At the GGA-PBEsol level, ZnAl2SnN4 (I-4) shows an incompressibility of 176 GPa.